Computed values

Calculations on gaseous WHF5 with ωB97X-D3(BJ) yield a permanent electric dipole moment (μ) of 0.73 D.

Calculations on gaseous Ca(Me-amd)2 (Me-amd: N,N'-dimethylacetamidinato) with PBE0-D3(BJ) yield a molecular dipole of 0.02 D, a HOMO level of -5.27 eV, a calculated energy difference between the LUMO and the HOMO of 4.87 eV, an E_ZPE of 685.9 kJ/mol, a S°(298 K) of 568 J/(mol K) and a harmonic ν̃ of the most intense IR band of 1577 cm^-1.

Calculations on gaseous MoCl2(CO) (name: carbonyldichloromolybdenum) with ωB97M-V without VV10//ωB97X-D3(BJ) (remark: a ground state's spin is unsure) yield a magnitude of the dipole moment of 2.09 D.

Calculations on gaseous MoF6 with PBE0-D3(BJ) yield a μ_D of 0.00 D, a HOMO energy of -12.72 eV, a calculated ε_LUMO − ε_HOMO of 7.16 eV, a ZPVE of 38.1 kJ/mol and a S°(298 K) of 349 J/(mol K).

With ωB97M-V without VV10//ωB97X-D3(BJ), we obtain for gaseous TaCl4(StBu) (name: (tert-butanethiolato)tetrachlorotantalum) a magnitude of the dipole moment of 3.51 D.

Calculations on an isolated pair of neutral In and Te atoms (lowest electronic state found, positive if the Te end is positive) with scalar-relativistic r²SCAN yield a dipole moment with the atoms 2.4 Å apart of -2.80 D.

Calculations on gaseous Ru(PhEt)(cod) (PhEt: ethylbenzene, cod: 1,5-cyclooctadiene) with PBE0-D3(BJ) yield a molecular dipole of 2.29 D, a HOMO level of -5.32 eV, a calculated energy difference between the LUMO and the HOMO of 4.85 eV, an E_ZPE of 896.9 kJ/mol, a S°(298 K) of 512 J/(mol K) and a harmonic ν̃ of the most intense IR band of 2993 cm^-1.

With PBE0-D3(BJ), we obtain for gaseous AlH2Cl a molecular dipole of 1.29 D, a HOMO level of -8.59 eV, a calculated energy difference between the LUMO and the HOMO of 6.91 eV, an E_ZPE of 37.9 kJ/mol, a S°(298 K) of 253 J/(mol K) and a harmonic ν̃ of the most intense IR band of 773 cm^-1.